Simulation summary

Calculations on Cu2 Mg1 S2 (#164) with r²SCAN yield a K/G of 2.21, a speed of sound (longitudinal) of 5.61 km s⁻¹, a transverse elastic wave velocity vt of 2.98 km s⁻¹, an average sound velocity of 3.33 km s⁻¹, a θ_Debye of 398 K and a minimum lattice thermal conductivity of 1.0 W/(m K).
With r²SCAN, we obtain for MgPtCuAu (Pmmm) an unscreened plasma energy of the conduction electrons of 5.72 eV, a lowest bare plasma energy over all polarisations of 4.78 eV, a localised surface plasmon Q factor (−ε1/ε2) for 633 nm light of 0.43, an opaque-surface solar absorptance α_sol of 33 %, a visible light transmission (VLT) through a 10 nm film of 24 % and a width of the hyperbolic frequency range of 0.00 eV.